Computed values

When the third transition state in the aqueous cleavage of the Si-O bond of Si(CF3)(OH)2-OSiH3 (a cluster model of a low-k film or a silane's monolayer) by H3PO4 (3 further explicit waters, etchant at 1 mol/L, associative path; at this point: Si-O breaks) is calculated with B3LYP-D4/C-PCM, the Si-O bond distance (bond to the leaving group) is 2.245 angstrom and the magnitude of the unstable-mode frequency is 106 cm^-1. When the second transition state in the aqueous cleavage of the Si-O bond of SiF3-OZr(OH)3 (a cluster model of a silicate of Zr) by F⁻ (3 further explicit waters, etchant at 1 mol/L, associative path; at this point: 2 H transfers) is calculated with B3LYP-D4/C-PCM, the Si-O bond distance (bond to the leaving group) is 1.640 angstrom and the magnitude of the unstable-mode frequency is 925 cm^-1. We ran B3LYP-D4/C-PCM on the fifth transition state in the aqueous cleavage of the Si-O bond of SiF3-OSiH3 (a cluster model of SiO2) by F⁻ (4 further explicit waters, etchant at 1 mol/L, associative path; at this point: Si-O breaks) and found that its Si-O bond distance (bond to the leaving group) is 2.759 angstrom and its magnitude of the unstable-mode frequency is 68 cm^-1. We ran B3LYP-D4/C-PCM on the first transition state in the aqueous cleavage of the Si-O bond of Si(OH)3-OB(OH)3⁻ (a cluster model of borosilicate glass) by H2F3⁻ (3 further explicit waters, etchant at 1 mol/L, associative path; at this point: Si-F forms) (remark: continuum solvation is poor at so high a charge) and found that its Si-O bond distance (bond to the leaving group) is 1.629 angstrom, its magnitude of the unstable-mode frequency is 178 cm^-1, its length of the partially formed Si-F bond is 2.153 angstrom and its angle between the forming bond and the leaving-group bond is 83 deg. When the second intermediate in the aqueous cleavage of the Si-O bond of Si(NH2)(OH)2-OSiH3 (a cluster model of silicon oxynitride) by HF2⁻ with NH4⁺ (3 further explicit waters, etchant at 1 mol/L, its parts already together, associative path; at this point: adduct) is calculated with B3LYP-D4/C-PCM, the Si-O bond distance (bond to the leaving group) is 1.766 angstrom. We ran B3LYP-D4/C-PCM on the transition state in the aqueous cleavage of the Si-O bond of Si(CH3)(OH)2-OSiH3 (a cluster model of a low-k organosilicate) by H3PO4 (no further explicit waters, etchant at 1 mol/L, direct path with no adduct; at this point: Si-O forms, Si-O breaks and H transfer) and found that its Si-O bond distance (bond to the leaving group) is 1.891 angstrom, its magnitude of the unstable-mode frequency is 78 cm^-1, its length of the partially formed Si-O bond is 1.819 angstrom and its angle between the forming bond and the leaving-group bond is 84 deg. We ran B3LYP-D4/C-PCM on the second intermediate in the aqueous cleavage of the Si-O bond of SiF3-OH by H3PO4 with H3O⁺ (3 further explicit waters, etchant at 1 mol/L, its parts already together, associative path; at this point: adduct) and found that its Si-O bond distance (bond to the leaving group) is 1.813 angstrom. We ran B3LYP-D4/C-PCM on the third TS of the aqueous Si(OH)3-OSi(OH)2F + H3PO4 reaction (Si-O bond-breaking pathway, cluster model of SiO2) (3 further explicit waters, etchant at 1 mol/L, associative path; at this point: Si-O breaks and H transfer) and found that its Si-O bond distance (bond to the leaving group) is 1.901 angstrom and its magnitude of the unstable-mode frequency is 277 cm^-1. We ran B3LYP-D4/C-PCM on the intermediate in the aqueous cleavage of the Si-O bond of Si(NH2)(OH)2-OSiH3 (a cluster model of silicon oxynitride) by H2PO4⁻ (3 further explicit waters, etchant at 1 mol/L, associative path; at this point: adduct) and found that its Si-O bond distance (bond to the leaving group) is 1.669 angstrom. When the transition state in the aqueous cleavage of the Si-O bond of Si(CH3)2-O in the ring Si(CH3)2O(SiH2O)2 (a cluster model of a low-k organosilicate) by H3PO4 (3 further explicit waters, etchant at 1 mol/L, direct path with no adduct; at this point: Si-O forms, Si-O breaks and 3 H transfers) is calculated with B3LYP-D4/C-PCM, the Si-O bond distance (bond to the leaving group) is 1.879 angstrom, the magnitude of the unstable-mode frequency is 270 cm^-1, the length of the partially formed Si-O bond is 1.957 angstrom and the angle between the forming bond and the leaving-group bond is 172 deg. When the first transition state (TS1) for HF2⁻ attack on Si(OSiH3)(OH)2-OSiH3 (a cluster representing SiO2) leading to Si–O bond rupture in water (4 further explicit waters, etchant at 1 mol/L, associative path; at this point: Si-F forms and H transfer) is calculated with B3LYP-D4/C-PCM, the Si-O bond distance (bond to the leaving group) is 1.681 angstrom, the magnitude of the unstable-mode frequency is 144 cm^-1, the length of the partially formed Si-F bond is 2.099 angstrom and the angle between the forming bond and the leaving-group bond is 176 deg. When the second intermediate in the aqueous cleavage of the Si-O bond of SiF3-OZr(OH)3 (a cluster model of a silicate of Zr) by acid hydrolysis with H3O⁺ (3 further explicit waters, etchant at 1 mol/L, associative path; at this point: adduct) is calculated with B3LYP-D4/C-PCM, the Si-O bond distance (bond to the leaving group) is 1.790 angstrom.